First-principles data

When an O atom (neighbours Ga at 1.92 Å (which has 4 O), Zn at 2.03 Å (4 O), Zn at 2.07 Å (3 O), In at 2.12 Å (5 O); 2.48 Å from the defect) at an O vacancy (charge 0; the missing O was bonded to 2 In and 1 Zn; nearest metals Zn at 1.7 Å, In at 1.9 Å, In at 2.4 Å, Zn at 2.9 Å and Zn at 3.1 Å) in a-InGaZnO4 cooled at a rate of 270 × 10¹² K/s (broadened by 1 eV, energy scale aligned to the experimental peak of ZnO) is calculated with r²SCAN with a full core hole (remark: not checked against measurements; a learned potential made the glass), the oxygen K-shell absorption cross-section σ at the spectrum's only peak is 1.11 Mb.